With PET-OMAD-S (machine-learned potential), we obtain for ScInNb$_2$S$_4$Se$_4$ [Cm] (remark: doubtful: it includes the strain energy of another functional's geometry) an excess enthalpy over a mechanical mixture of Pm InNbS$_2$Se$_2$ and Pm ScNbS$_2$Se$_2$ of 9.745 meV/atom.